Zr₅N₂(010) (C2/c); r2SCAN+rVV10; vacuum work function 3.49 eV
V3MoO4(PO4)4 (P2); r2SCAN+rVV10; mean atomic volume 11.1 A^3/atom
HfTaB₂ (Pmmn), non-spin-polarized; DFT (r2SCAN); formation enthalpy -0.81 eV/atom
Ca5Al2Sb6 (Pbam); HSE06 with spin-orbit coupling; calculated band gap E_g 0.55 eV [measured: band gap 0.5 eV]
RuNbO₄ (I4₁md); DFT (r2SCAN); particle elongation (Gibbs–Wulff construction) 1.31; flatness of the equilibrium crystal shape 1; area fraction of the dominant facet family in the Wulff shape 54.1 %; weighted surface energy γ̄ (Wulff shape) 1.26 J/m2; 5 nm particle formation energy -1.996 eV/atom; sphericity of the Wulff shape 0.89
Ca₃MgFe₂(CO₃)₆ (P-1); r2SCAN+U; mean atomic volume 10.9 A^3/atom
SmMnB₄ (Pbam); DFT (r2SCAN) (remark: 4f moments left out); maximum atomic magnetic moment μ_max 2.42 μ_B; saturation magnetisation μ_0M_s 0.00 T; magnitude of the spin polarization at the Fermi level 0.00 %; energy gain of the FM state over the most stable alternative spin configuration -27 meV per magnetic atom
TaB (Cmcm), (001) surface; DFT (r2SCAN); vacuum work function 3.61 eV [measured: TaB (Cmcm): work function 2.9 eV]